crystal & system & method & shortest Pb–C bond length, q = 0 [Å] & off-center displacement of Pb (charge state 0) [Å] \\
\hline
4H-SiC & Pb substituting for Si (Pb_Si), at the 2b Wyckoff position with 4 C nearest neighbours, average distance 1.89 Å & DD-RSH-CAM & 2.15 & 0.01 \\